First-principles data

BCl2NaO3Zn2 (#155) | r2SCAN+rVV10 | ΔHf -2.0 eV atom⁻¹
V3Co2Sb3 (vanadium cobalt antimonide) (#119) | a learned potential, on a structure that the potential relaxed and DFT didn't | MLIP-relaxed volume (no DFT relaxation) 17.64 Å³/atom | formation energy from a machine-learning potential on its own relaxed structure without DFT relaxation -0.111 eV atom⁻¹ | energy relative to competing phases from a machine-learning potential, on a geometry optimized with the potential but not with DFT 169 meV/atom
intermetallic Mn4Be3 (#191), double counting: fixed, kelvin: 600 | PBEsol+DMFT at 600 K with a fixed double counting | magnetic-ion share of the DMFT DOS at the gap edge where that share is smaller (0 if gapless or if a wide band sets the gap) 0.0 %
LuNiP (lutetium nickel phosphide) (#62) | GGA-PBE | mass per unit volume 9.58 g/cm^3 | energy relative to competing phases 60 meV/atom | cohesive energy 5.27 eV atom⁻¹ | total density of states (TDOS) at EF 0.10 per eV per atom